* FePSe (Immm): DFT-r2SCAN (remark: doubtful: it includes the strain energy of another functional's geometry) ΔE_f 0.1 eV/atom
* HfIr₆V (Fm3̄m, No. 225): SevenNet-0 (machine-learned potential) ΔE_f -0.6 eV/atom
* Se₄YZr₂ (P2/m, No. 10): MACE-MPA-0 (machine-learned potential) ΔE_f -1.5 eV/atom
* CoFe₂Mn₃ (P2/m, No. 10): PET-OMat-S (machine-learned potential) (remark: not the ground state) ΔE_f 0.0 eV/atom